Calculated properties

Mg4TeSe3 (space group P-43m)
functional: r²SCAN+rVV10
K0: 47 GPa